Simulation summary

Ag2HgGeTe3S [Cm], Pd on Ag's site / r2SCAN+rVV10, against HSE06's band edges / deepest defect transition level, from the nearer of the VBM and CBM: 0.20 eV / acceptor energy level E_A measured from the top of the valence band: 0.55 eV / classical carrier capture barrier ΔE_b: 0.39 eV / acceptor-related emission peak energy: 0.43 eV
ordered MgSiAs₁.₅P₀.₅ [C2], Na-on-Mg substitution / r2SCAN, against HSE06's band edges / deepest defect transition level, from the nearer of the VBM and CBM: 0.38 eV / acceptor energy level E_A measured from the top of the valence band: 0.38 eV / acceptor-related emission peak energy: 1.05 eV
In3AlO6 [R-3], interstitial Cu / r2SCAN, against HSE06's band edges / deepest defect transition level, from the nearer of the VBM and CBM: 1.57 eV
Hg1 K6 Se4 [P6₃mc], As-on-Se substitution / r2SCAN+rVV10, against HSE06's band edges / deepest defect transition level, from the nearer of the VBM and CBM: 0.91 eV / donor ionization energy: 1.43 eV / acceptor transition level of the dopant relative to the valence-band maximum: 1.35 eV
Cu2 Se2 Si1 Te2 Zn1 [C2], Sb-on-Te substitution / r2SCAN, against HSE06's band edges / deepest defect transition level, from the nearer of the VBM and CBM: 0.23 eV / acceptor transition level of the dopant relative to the valence-band maximum: 0.23 eV
F1 N1 Ti1 [Pmmn], Al-on-Ti substitution / a hydrogen-like model (on r2SCAN+rVV10's band mass) (remark: a hydrogen-like estimate) / deepest defect transition level, from the nearer of the VBM and CBM: 0.00 eV / acceptor energy level E_A measured from the top of the valence band: 0.00 eV
Cu3 P1 S2 Se2 [Pmn2₁], As-on-Se substitution / r2SCAN, against HSE06's band edges / deepest defect transition level, from the nearer of the VBM and CBM: 0.64 eV / acceptor energy level E_A measured from the top of the valence band: 0.94 eV / classical carrier capture barrier ΔE_b: 1.87 eV / acceptor-related emission peak energy: 0.84 eV
Cu3 Se1 Te3 V1 [R3m], Ni-on-Cu substitution / r2SCAN, against HSE06's band edges / deepest defect transition level, from the nearer of the VBM and CBM: 0.51 eV / acceptor energy level E_A measured from the top of the valence band: 0.51 eV / classical carrier capture barrier ΔE_b: 1.10 eV / acceptor-related emission peak energy: 0.52 eV
O6 Pt1 Sr2 Ti1 [I4/m], interstitial Ni / r2SCAN, against HSE06's band edges / deepest defect transition level, from the nearer of the VBM and CBM: 0.63 eV
O16 Sn7 Ti1 [Immm], interstitial Co / r2SCAN, against HSE06's band edges / deepest defect transition level, from the nearer of the VBM and CBM: 1.59 eV
Bi3 O2 S3 [I4/mmm], interstitial C / r2SCAN+rVV10, against HSE06's band edges / deepest defect transition level, from the nearer of the VBM and CBM: 0.40 eV
Na6 S4 Zn1 [P6₃mc], P-on-S substitution / r2SCAN+rVV10, against HSE06's band edges / deepest defect transition level, from the nearer of the VBM and CBM: 1.63 eV / donor ionization energy: 2.41 eV / acceptor transition level of the dopant relative to the valence-band maximum: 1.64 eV